First-principles data

| formula | symmetry | case | theory | result |
|---|---|---|---|---|
| Au4B | R-3m | -2.4% biaxial strain in the (0001) plane | MS-B86bl | density of states within about 0.2 eV of the Fermi energy 0.354 states/eV per atom |
| TlCrF6 | R-3 | -0.75% biaxial strain in the (0001) plane | DFT (LDA) | net magnetization 0.38 μB per atom |
| SbSeO | I4/mmm, #139 | - | MACE-MPA-0 (machine-learned potential) | volume per atom 20.0 Å^3/atom |
| Ni4RhAl5 | P4/mmm | - | PET-OMat-S (machine-learned potential) | ΔH_f -0.73 eV/atom |
| FeSi2 | Cmce | -3% biaxial strain in the (010) plane, other dimensions held | CHGNet 0.3.0+D3(BJ) (machine-learned potential) | energy relative to the unstrained structure 33.04 meV atom⁻¹; mean in-plane normal stress in the tension-positive convention -16.19 GPa |
| Ga₃AlBSb₅ | R3m, #160 | - | BLYP | density of states within about 0.2 eV of the Fermi energy 0.035 states/eV per atom |
| Cd₅MgS₃Se₃ | P3m1, #156 | - | DFT-PBEsol | harmonic average of the effective mass of holes over crystal directions 0.288 m0 |
| CO2 | Pnma | started as Pna21 | r2SCAN+D3(BJ) | relative energy vs. the Pnma polymorph 0.00 meV atom⁻¹ |